Simulation summary

1. YTaBr$_{7}$Cl (P1, triclinic): DFT (r2SCAN) (remark: doubtful: it includes the strain energy of another functional's geometry) mixing energy relative to YTaCl$_{8}$ and YTaBr$_{8}$ in the P2 structure -0.575 meV atom⁻¹
2. YTaBr$_{5}$Cl$_{3}$ (P1, triclinic): r2SCAN+rVV10 (remark: doubtful: it includes the strain energy of another functional's geometry) mixing energy relative to YTaCl$_{8}$ and YTaBr$_{8}$ in the P2 structure 2.292 meV atom⁻¹